{"formula": "ScSeCl", "sg": "Pmmn", "xc": "HSE06", "theoretical band gap [eV]": 2.26}
{"formula": "CaRbAs", "sg": "P4/nmm", "xc": "HSE06", "theoretical band gap [eV]": 2.11}